HfNbInC (hafnium niobium indium carbide) (P6$_3$mc, #186), pair: Hf Nb | PET-MAD, in a cluster expansion on structures that the potential relaxed and DFT didn't | cluster-expansion antisite content at 1000 K based on a machine-learning force field 50 % | cluster-expansion ordering energy based on a machine-learned interatomic potential -8 meV per atom
Be$_2$Ge$_2$AsP$_3$ (C2, #5) | HSE06 | V/N 18 Å³/atom